Calculated properties

| formula | symmetry | theory | bulk modulus B [GPa] |
|---|---|---|---|
| Os<sub>4</sub>ZnGa<sub>6</sub>Si | P2, no. 3 | r²SCAN | 207 |
| Sr4La3Ge13 | Cmcm | r²SCAN | 55 |
| Y<sub>2</sub>RuSi | Amm2, no. 38 | r²SCAN | 88 |
| HgTiO3 | P-1 | r²SCAN | 91 |
| BiAl2O3F3 | P31m | r2SCAN+D4 | 78 |
| NiNb<sub>7</sub>V<sub>7</sub>AsO<sub>32</sub> | P1, no. 1 | r2SCAN+U | 223 |
| PdTi8As4Te8 | R-3m | r²SCAN | 61 |
| ordered Ba<sub>1.5</sub>Sr<sub>0.5</sub>Ge | P2<sub>1</sub>/m, no. 11 | r²SCAN | 26 |